Task: estimate the DD-PBE0 on HSE06 geometries result for a S dopant on an O site (S_O) in ordered Hf0.5Zr0.5O2 (No. 7) (polar orthorhombic phase, Hf and Zr in alternate (001) planes, charge -1, spin 1/2, on the O site with 1 Hf and 2 Zr at a mean 2.11 Å, about C1 symmetry, nucleus: Zr with 7 O at 2.01 to 2.34 Å, 3.83 Å from the atom with the most spin).
Answer: net spin within the atom's Voronoi cell 0.024 electrons

Task: estimate the DFT (PBEsol) result for Pca2₁ HfO2 with 6.25% Gd on cation sites, compensated by vacancies on 1.56% of O sites ((111) film at +1% biaxial strain, one quasi-random Hf30Gd2O63 cell, uniform polarization reversal with oxygen crossing the cation planes, through Pbcm) (remark: not checked against measurements).
Answer: ferroelectric switching energy barrier 165.0 meV per formula unit, energy of the switched state relative to the initial state, with the dopant sites unchanged 0.5 meV per formula unit and Psp (half the switching charge along c) 68.1 μC cm⁻²

Task: estimate the rev-vdW-DF2 result for an ordered monolayer of the sulfonic acid C6H6O3S (R-SO3H → RSO3* + H*, R = phenyl, H* on a surface anion) on bare wurtzite ZnO(10-10) (remark: not checked against measurements; a small difference, which magnifies errors).
Answer: ΔE per added molecule (2.39 → 2.98 molecules/nm², ΔE < 0 favorable) -2.7 eV and ΔE per added molecule (2.98 → 3.98 molecules/nm², ΔE < 0 favorable) -2.0 eV

Q: What does DFT (r2SCAN) give for a freestanding [10-10]-oriented nanowire, 0.58 nm in diameter, of tantalum disilicide (No. 180) (15 atoms per repeat, as Ta5Si10) (remark: partly reconstructed from the ideal cut; another spin state competes)?
A: The Fermi-level DOS per atom is 0.335 states/(eV atom).